{"formula": "BN", "sg": "F-43m", "case": "zinc substitutional on boron, charge +1, spin 1, about C3v symmetry, nucleus: B with 4 N at 1.52 to 1.57 Å, 1.52 Å from the atom with the most spin, mean of 3 alike", "xc": "r²SCAN on HSE06 geometries", "boron-11 quadrupole coupling constant (QCC) [MHz]": -0.29, "net spin within the atom's Voronoi cell [electrons]": -0.004}